Calculated properties

wurtzite GaN (space group P63mc), Mn on Ga's site next to a vacancy of N, charge -1, spin 2, about C1 symmetry, nucleus: Ga with 3 N at 1.96 to 2.00 Å, 2.82 Å from the atom with the most spin by DD-PBE0 on HSE06 geometries (remark: may be spin-contaminated; the sign means little, as η is near 1) => CQ(⁶⁹Ga) -13.3 MHz